## gaseous SiO(OH), name: hydroxooxosilicon
binary-encounter-Bethe (BEB) theory on Hartree-Fock orbitals with an ωB97M-V threshold results
remark: this method missed its lab check
maximum of the total ionization cross section σ<sub>ion</sub>(E) for electron collisions: 5.79 Å²

## hydroxylated (101) face of α-cristobalite SiO<sub>2</sub> with 4.9 OH nm⁻² present as single silanols, band of the O-H stretch of weakly hydrogen-bonded OH bonded to Si (the lower in wavenumber of 2 such; 2 modes per cell) at the reacting site before the step O-H* + SiMe2(NMe2)2 → O-SiMe(NMe2)2* + CH4, 1.6 nm² per periodic cell
GGA-PBEsol results
remark: not checked against measurements
infrared intensity I<sub>⊥</sub> (per cell, field perpendicular to the surface plane): 28 km/mol

## the aqueous cleavage of the Si-O bond of SiF3-OTi(OH)3 (a cluster model of a silicate of Ti) by HF, 3 further explicit waters, etchant at 1 mol/L, associative path
LC-ωPBE-D3(BJ)/SMD//B3LYP-D4 results
remark: this method missed its lab check; the change with temperature is unreliable; the metal has fewer neighbors than in many solids, so may react far more easily than its film; the metal may hold too few waters; forms with a further bridge, which can be much lower, were left out
log₁₀(k<sub>TST</sub>/s⁻¹) per bond (80 °C, [etchant] = 1 M): 6.8

## cubic diamond (C), Mg-Sn pair (MgC–SnC), charge -1, spin 1/2, about C1 symmetry, nucleus: Sn with 6 C at 1.99 to 2.31 Å and 1 Mg at 2.30 Å, part of the defect, 3.47 Å from the atom with the most spin
r²SCAN on HSE06 geometries results
remark: the isotropic part lacks core polarization
Fermi contact term of the ¹¹⁹Sn hyperfine interaction: -72.5 MHz
anisotropic part (A∥ − a)/2 of the ¹¹⁹Sn hyperfine interaction: -7.85 MHz

## reaction CoCp2* → Co(cyclo[CCHCHCHCH])(Cp)* + H* on Co/Si-terminated CoSi(100) precovered with 6.4 Cl per nm², slab cell with a surface area of 1.56 nm²
optB88-vdW//rev-vdW-DF2 results
remark: the same calculation in rev-vdW-DF2 missed its lab check on clean surfaces' barriers; includes a transfer of charge that depends on the cell, and is probably overstated
energy barrier for the surface reaction from the adsorbed initial state: 0.83 eV

## bare Ni(111) surface, ordered monolayer of the thiol C12H26S (R-SH → RS* + ½ H2, R = dodecyl), coverage 4.81 molecules nm⁻², 1 per surface cell
rev-vdW-DF2 results
remark: this kind of calculation missed its lab check; such changes were mostly too negative
work function shift ΔΦ on coating: -1.59 eV

## zircon-type HfO<sub>4</sub>Si, F-Y pair (FO–YHf), charge -1, spin 1/2, about Cs symmetry, nucleus: F with 1 Si at 1.95 Å, 1 Hf at 2.34 Å and 1 Y at 2.34 Å, part of the defect, 1.95 Å from the atom with the most spin
DD-PBE0 on HSE06 geometries results
remark: this charge is never the stable one
a<sub>iso</sub>(¹⁹F): -4.22 MHz
¹⁹F dipolar hyperfine coupling T (A∥ = A<sub>iso</sub> + 2T): 1.53 MHz
net unpaired spin inside the atomic Voronoi polyhedron: 0.000 electrons

## wurtzite AlN with Mg on 8.33% of the cation sites and Ti on 8.33% of the cation sites, (0001) film at +3% biaxial strain, one quasi-random Al40Mg4Ti4N48 cell, lowest unconstrained path found for polarization reversal in 48 formula units
r²SCAN results
remark: not checked against measurements
polarization reversal barrier: 64.9 meV per formula unit

## BN (F-43m), Ni replacing B (NiB), charge -1, spin 1, about Cs symmetry, nucleus: Ni with 4 N at 1.81 to 1.82 Å, part of the defect and with the most spin
r²SCAN on HSE06 geometries results
net unpaired spin inside the atomic Voronoi polyhedron: 1.430 electrons

## Mn/Au(111) (single adatom, 3% biaxial tensile strain)
r²SCAN+rVV10 results
remark: not checked against measurements
hopping barrier along the easiest diffusion direction: 0.082 eV
exchange diffusion barrier with a surface atom: 0.307 eV

## reaction 9 Cu(dmap)2(g) + 15 [AlH(CH3)2]2(g) → Cu9Al4(s) + 18 Al(dmap)(CH3)2(g) + 8 Al(CH3)3(g) + 15 H2(g), dmap: 1-dimethylamino-2-propoxide
rev-vdW-DF2 results
remark: this method missed its lab check, putting depositions too far uphill
electronic contribution to the reaction energy: -36.11 eV
Gibbs reaction energy at 200 °C, all gases at 1 bar each: -46.55 eV
Gibbs reaction energy at 300 °C, all gases at 1 bar each: -48.58 eV
Gibbs reaction energy at 400 °C, all gases at 1 bar each: -50.64 eV

## B<sub>2</sub>Hf (P6/mmm), interstitial N (N<sub>i</sub>) diffusion
RPBE on rescaled r²SCAN geometries results
remark: not checked against measurements; a lower path may have been missed
diffusion barrier in the (001) plane without zero-point correction: 1.15 eV
migration energy E<sub>m</sub> within the (001) plane including r2SCAN ZPE: 1.14 eV

## single Ag atom inserted into an amorphous SiCN:H network with 39 at.% H, charge q = 0, average of all cells
HSE06 on r²SCAN geometries results
remark: not checked against measurements; the glass is a bond-switching model
barrier for 10 Å migration out of its deepest site: 0.71 eV

## MgZnO<sub>2</sub> in space group Pmc2₁ doped to 1.3×10²¹ cm⁻³ with Zr on the Zn sublattice (6.25% of sites), atomically ordered alloy, neutral dopants on a regular lattice, r2SCAN cell of the dopant-free crystal, SOC off
TASK on r²SCAN geometries results
remark: not checked against measurements
E<sub>V</sub>(doped) − E<sub>V</sub>(undoped) with the host cores aligned: -0.069 eV
spectral weight retained by the valence band edge: 83 %
Zr share of the VB edge: 0.1 %

## bare, unpassivated (0001) surface of the α polymorph of Al<sub>2</sub>O<sub>3</sub>, F atom (in F4W; bonded to W, and to Al of the surface; one of 2 alike) of the adsorbed product of the step WF5* → WF4* + F* (earlier: WF6 dissociates at its bond to F), coverage = 0.73/nm2
HSE06 ΔSCF on r²SCAN+rVV10 geometries results
remark: its lab check passed, but had no case like this; the product may have lower forms
F 1s core-level binding energy (CLBE, from the surface's pre-adsorption vacuum level, aligned to one measured peak): 691.73 eV

## tetragonal O<sub>3</sub>SrTi, Re replacing Ti (ReTi), total spin moment of 2 μB in the +1 charge state and 3 μB in the 0 charge state
HSE results
remark: the carrier changes its orbital on the way; depends on the cell's size; may include a distortion of the host itself; from an extrapolated curve; such barriers missed their lab check, and real ones can be far lower
classical barrier to hole trapping by the defect in charge state 0, from configuration-coordinate curves: 0.69 eV